Calculations on the BaTiO<sub>3</sub>(11-20) (R3m)/AlF<sub>3</sub>(10-14) (R-3c) interface with r²SCAN+rVV10 yield an interface separation energy of 1.37 J/m², a shortest distance across the interface of 1.82 Å and an interface dipole potential of -3.10 eV.
Calculations on Lu3BC3 (space group Cmcm) with r²SCAN+rVV10 yield a formation energy of -0.67 eV per atom.
With r²SCAN+rVV10, we obtain for the Ti<sub>2</sub>GaN(0001) (P6<sub>3</sub>/mmc)/MgSiAs<sub>2</sub>(100) (I-42d) interface (remark: this method failed a lab check: work of separation) an interface separation energy of 3.46 J/m².
With r²SCAN+rVV10, we obtain for the ZrIr<sub>3</sub>(100) (Pm-3m)/YN(100) (Fm-3m) interface (remark: this method failed a lab check: work of separation) an interface separation energy of 2.50 J/m².
Calculations on C2/c Cu6Sn5(110) on Fm-3m CaSe(100) with r²SCAN+rVV10 with HSE06 band edges (remark: this method failed a lab check: a barrier's change between two metals on one substrate) yield a Φ<sub>Bn</sub> of 0.912 eV and a Φ<sub>Bp</sub> of 1.93 eV.
Calculations on Im-3m Cr(100) on I4/mmm WSi2(001) with r²SCAN+rVV10 yield an interface separation energy of 4.03 J/m², a shortest distance across the interface of 2.29 Å and a work function of Cr minus that of WSi<sub>2</sub> of -0.804 eV.
Calculations on the CaMg<sub>2</sub>Sb<sub>2</sub>(0001) (P-3m1)/GaAs(110) (F-43m) interface, coincidence cell 3 with r²SCAN+rVV10 yield an interface separation energy of 0.709 J/m², a shortest distance across the interface of 2.55 Å and an interface dipole potential of -1.20 eV.
Calculations on the Ag(100) (Fm-3m)/Lu<sub>2</sub>Si<sub>2</sub>O<sub>7</sub>(110) (C2/m) interface with r²SCAN+rVV10 (remark: this method failed a lab check: work of separation) yield an interface separation energy of 0.692 J/m².
With DFT (r2SCAN), we obtain for Ba<sub>6</sub>ZrS<sub>8</sub> (space group Fm-3m) a lattice mismatch strain on Ge(001) (best symmetry-preserving match) of 9.8 %, an area of the smallest cell lattice-matched to germanium (001) to within 2% of 80 Å², an epitaxial strain on Ge(001) (best simple symmetry-preserving lattice match) of 9.8 % and a misfit strain for the best simple lattice match to Ge(001) of 9.8 %.
With r²SCAN+rVV10, we obtain for Fm-3m Ag(111) on Fd-3m LaPt2(111) an interface separation energy of 2.50 J/m², a shortest distance across the interface of 2.78 Å and a work function of Ag minus that of LaPt<sub>2</sub> of 0.801 eV.
Calculations on Cu(001) on an anti-anatase-type Mo<sub>2</sub>N(101) substrate with r²SCAN+rVV10 yield a work of interfacial separation per unit area of 2.90 J/m², a work of adhesion (limited to the metal's work of cohesion) of 2.90 J/m², a Young's contact angle of 64.0 ° and an interfacial distance of 1.67 Å.
Calculations on a ScSe(100) (Fm-3m)/CaSb<sub>2</sub>O<sub>6</sub>(10-12) (P-31m) stack with r²SCAN+rVV10 with HSE06 band edges (remark: this method failed a lab check: a barrier's change between two metals on one substrate) yield a Φ<sub>Bn</sub> of 0.191 eV and a Φ<sub>Bp</sub> of 4.61 eV.